Simulation summary

With r²SCAN, we obtain for TiP$_{2}$Se$_{3}$S$_{3}$ (space group R3) a calculated bandgap energy of 1.40 eV. Calculations on GdCo$_{3}$NiB$_{4}$ (space group Pmn2$_{1}$) with r²SCAN yield a calculated bandgap energy of 0.00 eV.